Computed values

Crystal; Symmetry; Case; Theory; Remark; Result
perovskite BaSnO3; -; -; revPBE+D3(BJ); -; calculated energy separation between the highest filled and lowest empty states 0.183 eV
rock-salt ZrN; Fm-3m; (001) surface, 13.7 Å film; DFT-LDA; doubtful: it includes the strain energy of another functional's geometry; surface energy σ 1.82 J m⁻²
GeSc2Se2S2; #44; -; DFT-LDA; doubtful: it includes the strain energy of another functional's geometry; heat of formation -1.34 eV atom⁻¹
ZrMoSi; Fmmm; (110) surface, 6.6 Å film; DFT (PBE); -; vacuum work function 3.79 eV
ordered MoS0.75Te0.5Se0.75; #6; -; rev-vdW-DF2; -; "hole conductivity effective mass (directional harmonic mean) 1.176 mₑ; ΔH_mix relative to Mo4S3Te5 (Pm) and Mo4S3Se5 (Pm) 5.491 meV per atom"
(110) BPC2 surface; #17; 14.3 Å slab; GLLB-SC; -; calculated Eg^dir 0.755 eV
Y2TaNbO8; C2; neutral Nb-on-Y antisite (site 2 of 2), 24-atom cell, from the pure elements; DFT-LDA; doubtful: it includes the strain energy of another functional's geometry; defect formation energy 6.12 eV
ReAl6; #63; Ga_Al (site 2 of 3), substitution level 1/24; DFT (PBE); -; "lattice parameter along the a axis 7.637 Å; b lattice parameter 6.628 Å; unit-cell edge length c 9.061 Å; average bond length at the dopant site (11 nearest neighbors) 2.836 Å; volumetric strain based on volume per atom 0.050 %"